First-principles data

Crystal	Space group	Case	Functional	Remark	Result
single gas-phase pair of neutral Kr and Os atoms	-	lowest state found, head-on (180° c.m. scattering), c.m. energies	scalar-relativistic CCSD(T)	not checked against measurements; lacks spin-orbit coupling, which matters here; less sure, as one determinant describes the pair poorly	minimum approach distance at an energy of 3 eV 2.064 angstrom
Mo	Im-3m	Ru migration by the vacancy mechanism, on Mo's site, paired with a vacancy of Mo	r2SCAN	this method missed its lab check on differences between solutes	diffusion activation energy at the equilibrium vacancy concentration 3.95 eV; activation energy of diffusion at a fixed vacancy concentration 0.84 eV
alpha-quartz silica	P3<sub>2</sub>21, no. 154	P on the Si site, spin magnetic moments of 1 and 0 μB in charge states 0 and -1, respectively, metastable in charge state -1	HISS	one charge is never the lowest (negative U); such barriers missed their lab check, and real ones can be far lower	classical thermal barrier for electron capture from the 1D configuration-coordinate model, starting charge state 0 0.01 eV; Marcus barrier for electron capture in charge state 0 0.01 eV; ΔE<sub>b</sub> for h⁺ capture (Marcus), initial charge state -1 2.13 eV
Ge-site-doped SiGe (F-43m) with 7.3×10²⁰ B atoms per cm³ (3.12% of that sublattice)	-	ordered alloy, neutral dopants in a periodic supercell, undoped r2SCAN lattice parameters	r2SCAN	not checked against measurements	mean linear strain ε<sub>lin</sub> if the fixed-cell constraint were released -0.523 %; linear lattice strain per unit dopant concentration -7.14 Å3; computed bandgap shift caused solely by the dopants' lattice strain -0.024 eV
bulk SnO<sub>2</sub> (P42/mnm) in which Sb substitutes for 4.17 mol% of the Sn (dopant density 1.1×10²¹ cm⁻³)	-	periodically doped with neutral impurities, r2SCAN cell parameters from before doping, excluding SOC	r2SCAN	not checked against measurements	impurity potential seen by electrons 1.50 eV from E<sub>C</sub> at a crystal momentum transfer of 0.65 Å⁻¹ (rms matrix element × V<sub>cell</sub>) 92 eV Å³
reaction of gaseous TaF<sub>5</sub> with 13/4 SiH<sub>3</sub>CH<sub>3</sub>(g) to give solid TaSi<sub>2</sub>, 5/4 SiF<sub>4</sub>(g), 13/4 H<sub>2</sub>(g) and 13/4 CH<sub>4</sub>(g)	-	-	CCSD(T) with measured sublimation enthalpies and rev-vdW-DF2's formation energy of the solid	-	ΔH<sub>rxn</sub>(298 K) -4.33 eV
polar tetragonal (P4mm) PbTiO<sub>3</sub>(001) slab between the (001) faces of two short-circuited platinum electrodes	-	17 cation planes thick, ending in PbO, fcc Pt strained to fit the film, single domain, with Ba in place of all the outermost cations at its top interface, polarized away from the top interface	PBEsol on r²SCAN+rVV10 geometries	the same calculation in HSE06 missed its lab check; an interface reacted	φ<sub>Bn</sub> at the interface where P points from the electrode into the film 1.27 eV; n-type SBH (polarization into the interface) 0.76 eV; p-type SBH (polarization away from the interface) 0.41 eV; hole barrier height for polarization directed toward the interface 0.92 eV
amorphous In-Ga-Zn-O (In:Ga:Zn = 5:1:6)	-	O atom (bonded to 1 Ga and 2 Zn at 1.82 to 1.95 Å), pristine, quenched model 3	r²SCAN with semicore states	such values missed their lab check; a learned potential made the glass	oxygen-17 quadrupolar coupling C_Q 3.48 MHz
am-InGaZnO<sub>4</sub>	-	In atom (bonded to 5 O at 2.06 to 2.28 Å), pristine, quenched model 2	HSE06 on r²SCAN geometries	such values missed their lab check, which had only other elements; a learned potential made the glass; the sign means little, as η is near 1	C_Q(¹¹⁵In) 197 MHz
oxidation of the Si–C bond in low-k OSG (modeled as a Si(OSiH<sub>3</sub>)<sub>3</sub>-CH<sub>3</sub> cluster) by H<sub>2</sub>SO<sub>5</sub> in water	-	nonconcerted oxidation, 3 additional explicit H₂O, 1 M preformed etchant complex	B3LYP-D4/C-PCM	this method missed its lab check	free energy difference at 25 °C between the two points that fix the ωB97M-V barrier (upper minus lower) 152.9 kJ mol⁻¹
a (111) superlattice of perovskite SrTiO3 and LaAlO3	-	3 and 1 cation planes in turn, stress-free, space group P1	PBEsol	not checked against measurements	lowest optical phonon frequency ω(Γ) for the 40-atom cell with no LO-TO correction 36 cm⁻¹; max. optical phonon freq. at Γ (40-atom cell, no NAC) 812 cm⁻¹
perovskite-type SrTiO<sub>3</sub> co-doped on the Ti sublattice with 1 Ga and 1 Ta per 4 formula units	-	minimum-energy configuration among those sampled, fully optimized, P4 symmetry, a ≤ b ≤ c in pseudocubic notation	PBEsol on r²SCAN+rVV10 geometries	not checked against measurements	average Born effective charge of Sr along the a axis 2.53 e; mean Born effective charge Z*<sub>bb</sub> of Sr 2.53 e; ⟨Z*<sub>cc</sub>⟩ of Sr 2.64 e; average Born effective charge of Ta along the a axis 8.02 e; mean Born effective charge Z*<sub>bb</sub> of Ta 8.02 e; ⟨Z*<sub>cc</sub>⟩ of Ta 6.40 e